DFT results

Compound  Case  Method  Remark  Minimum bond distance r_min(Cu–Cu) [Å]  Largest bond length d(Cu–Cu) [Å]  Length of the Cu-Zn bond to the adsorbed species [Å]
pristine copper (111) substrate  surface Cu atom (bonded to 9 Cu, and to Zn of the adsorbate; level with the adsorbate-free surface's top heavy atom; one of 3 alike) beside reacted ZnMe2 (split into CH3Zn (on Cu) and CH3 (on Cu)), adsorbate coverage of 1.14 per nm²  r2SCAN+rVV10  other products may be lower  2.49  2.53  2.48